According to HSE06, a neutral Cd vacancy (site 2 of 3) in Cd3Zn4O7 (space group R3m) (42-atom cell) (remark: doubtful) has a total spin moment per cell of 2 μB.
At the optB88-vdW level, the (101) surface of Ta3W2Ru (space group P4/mmm) (12.1 Å film) shows a N(E) within ~0.2 eV of E$_{F}$ of 0.725 states/eV per atom.
According to r2SCAN, a neutral Co monovacancy (VCo) (site 4 of 4) in TiWCo$_{8}$Al$_{2}$ (space group P3m1) (36 atoms/cell) has a N(E) within ~0.4 eV of E$_{F}$ of 0.882 states/eV per atom, a spin polarization around the Fermi energy of -33.11 %, a total spin moment per cell of 37.08 μB and a maximum site-projected spin moment of 1.819 μB.
At the r²SCAN+SOC level, a neutral Te monovacancy (VTe) (site 4 of 7) in HfZr$_{3}$SeTe$_{7}$ (space group Pm) (24 atoms/cell) shows a N(E) within ~0.4 eV of E$_{F}$ of 0.407 states/eV per atom.
At the r²SCAN+SOC level, the (010) Mg$_{4}$La$_{2}$IrRh surface (space group Amm2) (4.1 Å thick film) (remark: doubtful) shows a N(E) within ~0.2 eV of E$_{F}$ of 0.612 states/eV per atom.
At the SevenNet-0 (machine-learned potential) level, TiPtO$_{4}$ (space group I4$_{1}$md) shows a single-crystal elastic constant C44 of 68.85 GPa, a polycrystalline Poisson's ratio ν (Hill average) of 0.365, a polycrystalline P-wave velocity of 6.144 km s⁻¹, a v$_{t}$ (polycrystal) of 2.836 km s⁻¹ and a θ$_{D}$ from elastic constants of 425.5 K.
According to CHGNet 0.3.0 (machine-learned potential), the (110) TiTa$_{2}$ surface (space group I4/mmm) (7.0 Å thick film) has an E$_{surf}$ of 1.67 J/m^2.
According to vdW-DF-cx, a neutral Al-on-Pt antisite (AlPt) (site 2 of 3) in Y$_{2}$Pt$_{4}$Al$_{3}$Ge (space group P-4m2) (30 atoms/cell) has a N(E) within ~0.4 eV of E$_{F}$ of 0.452 states/eV per atom.
At the PBEsol level, MgHgZn6S4Se4 (space group Fmm2) shows an electron effective mass m* of 0.12 mₑ.
At the HSE06+D3(BJ) level, Cu$_{2}$As$_{2}$ClF$_{9}$ (space group P1) (intermediate pair configuration) (remark: not the ground state; doubtful) shows a computed max. energy gap near E$_{F}$ of 3.473 eV.
According to HSE06, the (010) IrNi$_{5}$Zn$_{6}$ surface (space group Cmmm) (12.2 Å thick film) has an electron work function of 4.53 eV.
According to HSE06, a thin (110)-oriented layer of WIr$_{3}$Co$_{2}$ (≈8-Å-thick layer with the outermost Co substituted by Cu, indices in the ordered crystal's lattice basis) has a computed band gap of 0.00 eV.
At the PET-MAD-S 1.6 (machine-learned potential) level, a neutral Cu-on-Pt antisite (CuPt) (site 3 of 4) in WPt$_{9}$Cu$_{2}$ (space group P4/mmm) (supercell size: 48 atoms, reference: pure elements) shows a defect formation enthalpy ΔH$_{f}$ of 0.10 eV.
According to HSE06, a (001) film of MgAs2 (about 8 Å thick, with Bi for the outermost As) has a computed band gap of 1.47 eV.
At the SevenNet-l3i5 (machine-learned potential) level, a neutral Cr monovacancy (VCr) in CrMn$_{2}$Al (space group P4/mmm) (supercell size: 32 atoms, reference: pure elements) shows a defect formation enthalpy ΔH$_{f}$ of 2.09 eV.
At the r2SCAN level, the (100) Sc$_{5}$Bi$_{4}$Se surface (space group I4/mmm) (8.3 Å thick film) shows an electron work function of 3.83 eV.